{"compound": "Ga3Se2S", "space_group": "P3m1", "system": "Bi substituting for S (site 2 of 2), 1 in 6", "method": "vdW-DF2", "remark": "doubtful", "cell spin magnetic moment [μ_B]": 0.244, "maximum atom-resolved spin moment [μ_B]": 0.036}